| formula | symmetry | system | theory | remark | result | measured |
|---|---|---|---|---|---|---|
| In4NO7Sr2 | P1, triclinic | well-separated dopants | r2SCAN | - | minimum N–N separation 3.911 angstrom | - |
| chalcopyrite CuInS2 | I-42d | Rh substituting for Cu, 1 in 8 | HSE06 | doubtful: the run may have ended in a false, metastable or unconverged electronic or spin state | calculated largest energy gap near the Fermi level 0.749 eV; calculated occupied-unoccupied gap 0.000 eV | undoped CuInS2 (chalcopyrite, I-42d): band gap 1.55 eV (direct) |
| Hf4NbZn5 | P4/mmm | - | MACE-MPA-0 (machine-learned potential) | - | lowest zone-center optical phonon frequency (negative if imaginary) 52.94 1/cm | - |
| H2S2SeTh2 | - | isolated sheet | r2SCAN | - | IP 7.49 eV | - |
| Ba5TaN4F2 | Cm | P substituting for N (4-fold site), 1 in 12 | HSE06 | - | energy of substitution -0.07 eV | - |
| In3Ni2 | P-3m1, trigonal | substitutional Ru impurity at the In site (11-fold site), substitution level 1/18 | PBEsol | - | energy of substitution 1.67 eV | - |
| Bi2CoIn6 | P-62m, hexagonal | - | r2SCAN+rVV10 | - | density of electronic states g(E) within roughly 0.2 eV on either side of the Fermi level 0.551 states/eV per atom | - |
| BCo2GeY | I4mm, tetragonal | (100) slab, thickness t = 7.4 Å | HSE12 | doubtful: it includes the strain energy of another functional's geometry | surface formation energy 2.15 J/m² | - |
| O6RuZn4 | R-3c, rhombohedral | - | PBEsol | - | volume per atom 11.6 Å^3/atom | - |
| Hg3Mg6S5SeTe3 | P31m, trigonal | - | PET-OMat-S (machine-learned potential) | - | bulk modulus B 44 GPa | - |
| CuSc3 | Pnma, orthorhombic | (010) slab, thickness t = 4.3 Å | HSE06 | - | calculated band gap 0.00 eV | - |
| PdSc | Pm-3m, cubic | - | PBEsol | - | density of electronic states g(E) within roughly 0.4 eV on either side of the Fermi level 0.710 states/eV per atom | - |
| Al6CuNi4Pt | P4mm, tetragonal | neutral Al vacancy (next to 6 Al, 2 Cu and 6 Ni), 24-atom supercell, referenced to the pure elements | PBEsol | - | E_f 2.47 eV | - |
| Al4O7Sr | C2/c, monoclinic | substitutional Ta impurity at the Al site (site 2 of 2), substitution level 1/8 | HSE06 | - | energy of substitution 4.24 eV | - |
| CGeHfZr | P-6m2, hexagonal | substitutional Nb impurity at the Zr site, substitution level 1/8 | HSE06 | - | density of electronic states g(E) within roughly 0.4 eV on either side of the Fermi level 0.304 states/eV per atom | - |
| ZrNbCN | P3m1 | - | TASK | - | density of electronic states g(E) within roughly 0.4 eV on either side of the Fermi level 0.242 states/eV per atom | - |